| Compound | Case | Theory | Remark | Result |
|---|---|---|---|---|
| the aqueous oxidation of the Ga-As bond of Ga(OH)2(H2O)-AsH2 (a cluster model of GaAs) by H2O2 | 1 further explicit water, etchant at 1 mol/L, multistep oxidation | PBE0-D3(BJ)/SMD//B3LYP-D4 | this method missed its lab check; no saddle was found, so a constrained structure stands in for it; includes the metal's uptake of water; the metal may hold too few waters | Gibbs energy of the second transition state relative to the separated reactants (Ga-As breaks, 25 °C) -214.4 kJ/mol |
| aqueous cleavage of the Ti-N bond of Ti(OOH)(OH)2-NHTi(OH)3 (a cluster model of titanium nitride in peroxide) by HF with H3O⁺ | 3 extra explicit H2O, [preassociated etchant] = 1 M, via initial coordination of the entering group to the metal | LC-ωPBE-D3(BJ)/SMD//B3LYP-D4 | this method missed its lab check; no saddle was found, so a constrained structure stands in for it; includes the metal's uptake of water; the metal may hold too few waters; forms with a further bridge, which can be much lower, were left out | Gibbs energy of the second transition state relative to the separated reactants (Ti-N breaks, 25 °C) -23.3 kJ/mol |
| cleavage of the Si-N bond in SiF3-NHSiH3 (a Si3N4 model cluster) by aqueous F⁻ | no further explicit waters, etchant at 1 mol/L, associative path | ωB97M-V/SMD//B3LYP-D4 | this method missed its lab check; no saddle was found, so a constrained structure stands in for it; with so few waters the separated reactants lie too high, so the etchant seems too reactive | Gibbs energy of the second transition state relative to the separated reactants (Si-N breaks, 25 °C) 104.9 kJ/mol |
| aqueous-phase Si–O bond scission in the SiO2 cluster model Si(OSiH3)(OH)2-OSiH3 by HF in the presence of H3PO4 | microsolvated by 3 additional H2O, c(preassociated etchant) = 1 mol/L, associative path | ωB97M-V/SMD//B3LYP-D4 | this method missed its lab check; in ωB97M-V/SMD it lies below a neighboring minimum, so is no barrier from that side | Gibbs energy of the second transition state relative to the separated reactants (H transfer, 25 °C) 39.9 kJ/mol |
| aqueous-phase Hf–O bond scission in the HfO2 cluster model Hf(OH)3-OHf(OH)3 by CH3COOH | pathway with the entering group first bound to the metal, at 1 M etchant with 3 more explicit waters | ωB97M-V/SMD//B3LYP-D4 | this method missed its lab check; in ωB97M-V/SMD it lies below a neighboring minimum, so is no barrier from that side; includes the metal's uptake of water; the metal may hold too few waters; forms with a further bridge, which can be much lower, were left out | Gibbs energy of the second transition state relative to the separated reactants (H transfer, 25 °C) -108.8 kJ/mol |
| aqueous cleavage of the Si-N bond of Si(NH2)3-NHSiH3 (a cluster model of silicon nitride) by water (helped by acetic acid) | 3 additional explicit water molecules, 1 M etchant, associative mechanism | ωB97M-V/C-PCM//B3LYP-D4 | this method missed its lab check; in ωB97M-V/SMD it lies below a neighboring minimum, so is no barrier from that side | Gibbs energy of the second transition state relative to the separated reactants (H transfer, 25 °C) 6.9 kJ/mol |
| the aqueous cleavage of the Si-O bond of Si(OH)3-OSiH3 (a cluster model of SiO2) by HF | 3 further explicit waters, etchant at 1 mol/L, associative path | ωB97M-V/C-PCM//B3LYP-D4 | this method missed its lab check; in ωB97M-V/SMD it lies below a neighboring minimum, so is no barrier from that side | Gibbs energy of the second transition state relative to the separated reactants (H transfer, 25 °C) 42.4 kJ/mol; Gibbs energy of the third transition state relative to the separated reactants (Si-O breaks, 25 °C) 36.7 kJ/mol |
| the aqueous cleavage of the Ge-Ge bond of Ge(GeH3)2(OH)-GeH3 (a cluster model of germanium) by water | 3 further explicit waters, in pure water, direct path with no adduct | ωB97M-V/C-PCM//B3LYP-D4 | this method missed its lab check; in ωB97M-V/SMD it lies below a neighboring minimum, so is no barrier from that side | Gibbs energy of the second transition state relative to the separated reactants (H transfer, 25 °C) 128.5 kJ/mol |
| Si nitride Si-N scission by HF (Si(NH2)2(OH)-NHSiH3 cluster, aqueous phase) | 3 additional explicit water molecules, 1 M etchant, associative mechanism | ωB97M-V/SMD//B3LYP-D4 | this method missed its lab check; in ωB97M-V/SMD it lies below a neighboring minimum, so is no barrier from that side | Gibbs energy of the second transition state relative to the separated reactants (H transfer, 25 °C) -7.2 kJ/mol; Gibbs energy of the fifth transition state relative to the separated reactants (H transfer, 25 °C) -22.2 kJ/mol; Gibbs energy of the seventh transition state relative to the separated reactants (Si-N breaks, 25 °C) -15.6 kJ/mol |
| the aqueous cleavage of the Si-N bond of Si(NH2)3-NHSiF3 (a cluster model of silicon nitride) by HF with H3O⁺ | 3 further explicit waters, etchant at 1 mol/L, its parts already together, associative path | LC-ωPBE-D3(BJ)/SMD//B3LYP-D4 | this method missed its lab check; in ωB97M-V/SMD it lies below a neighboring minimum, so is no barrier from that side | Gibbs energy of the second transition state relative to the separated reactants (2 H transfers, 25 °C) -44.9 kJ/mol |
| aqueous cleavage of the Si-N bond of Si(OH)-NH at a corner of the cage Si4(NH)6, whose other corners bear H (a cluster model of silicon nitride) by acid hydrolysis with H3O⁺ | 3 additional explicit water molecules, 1 M etchant, associative mechanism | r2SCAN-D4/SMD//B3LYP-D4 | this method missed its lab check; in ωB97M-V/SMD it lies below a neighboring minimum, so is no barrier from that side | Gibbs energy of the second transition state relative to the separated reactants (Si-N breaks and H transfer, 25 °C) -18.0 kJ/mol |
| aqueous Si–Si bond cleavage in Si(SiH3)2(OH)-SiH3 (a cluster model of silicon) by H2O with the assistance of NH3 | 3 additional explicit water molecules, 1 M etchant, associative mechanism | ωB97M-V/SMD//B3LYP-D4 | this method missed its lab check; no saddle was found, so a constrained structure stands in for it | Gibbs energy of the second transition state relative to the separated reactants (Si-Si breaks, 25 °C) 73.0 kJ/mol |
| Ge–H cleavage of Ge(GeH3)2F-H by OH⁻ (germanium cluster model, aqueous) | 3 additional explicit water molecules, 1 M etchant, associative mechanism | LC-ωPBE-D3(BJ)/SMD//B3LYP-D4 | this method missed its lab check; no saddle was found, so a constrained structure stands in for it | Gibbs energy of the second transition state relative to the separated reactants (Ge-H breaks, 25 °C) 103.3 kJ/mol |
| Mo–O bond cleavage in MoO2(OH)-OMoO2OH (MoO3 cluster model) by HF2⁻ and NH4⁺ in aqueous solution | 3 extra explicit H2O, [preassociated etchant] = 1 M, via initial coordination of the entering group to the metal | r2SCAN-D4/SMD//B3LYP-D4 | this method missed its lab check; in ωB97M-V/SMD it lies below a neighboring minimum, so is no barrier from that side; includes the metal's uptake of water; the metal may hold too few waters; forms with a further bridge, which can be much lower, were left out | Gibbs energy of the second transition state relative to the separated reactants (Mo-O breaks and 2 H transfers, 25 °C) -11.8 kJ/mol |
| cleavage of the Si-O bond in the hydrogen silsesquioxane model cluster SiH2(OH)-OSiH3 by aqueous HF | 3 additional explicit water molecules, 1 M etchant, associative mechanism | ωB97M-V/SMD//B3LYP-D4 | this method missed its lab check; in ωB97M-V/SMD it lies below a neighboring minimum, so is no barrier from that side | Gibbs energy of the second transition state relative to the separated reactants (H transfer, 25 °C) 33.7 kJ/mol; Gibbs energy of the third transition state relative to the separated reactants (Si-O breaks, 25 °C) 29.5 kJ/mol |
| Si-Si cleavage step in aqueous HF2⁻ etching of the silicon beneath the native oxide (modeled with the Si(OSiH3)(SiH3)2-SiH3 cluster) | explicit solvation by 3 extra waters, 1 molar etchant, direct channel, not via an adduct | r2SCAN-D4/SMD//B3LYP-D4 | this method missed its lab check; in ωB97M-V/SMD it lies below a neighboring minimum, so is no barrier from that side | Gibbs energy of the second transition state relative to the separated reactants (2 H transfers, 25 °C) 75.0 kJ/mol |